Crystal  Space group  System  Method  Remark  Result  experimental value
Hf₂SeS₃  P3̄m1  -  r²SCAN+rVV10  -  volume 23.1 Å³/atom  -
Ca₂AgN  R3̄m  -  r²SCAN  -  volume 20.7 Å³/atom  -
La4LuON4  C2/m  (001) surface  r²SCAN+rVV10  -  surface energy 1.08 J/m2  -
TaNbIr  Cmm2  (001) surface  r²SCAN  on the second side of (001), next to Nb  barrier to splitting adsorbed CH4 in r2SCAN 0.46 eV; barrier to splitting gaseous CH4 in r2SCAN 0.19 eV; transition-state energy for splitting CH4 in r2SCAN 0.19 eV  -
Al₃VO₆  C2  ion: H, by: interstitial, directions: 1  a search for hops corrected in HSE06 (with a learned potential, which alone relaxed some or all structures)  -  migration barrier for interstitial H along the easiest path, by HSE06 0.21 eV  -
CuTe  P3̄m1  -  r²SCAN+D4  -  density 6.73 g/cm³; energy above competing phases 16 meV/atom; states at Fermi level 0.53 per eV per atom  CuTe (orthorhombic, Pmmn): density 7.09 g/cm³ (298 K)
B2 LuRh  -  -  r²SCAN, from the Fermi surface  -  mean plasma frequency 4.98 eV  -
Zr₂₆Pd₂₁Cu₅Sn₂₆  R3  -  r²SCAN  -  net magnetic moment 0.00 μB/atom  -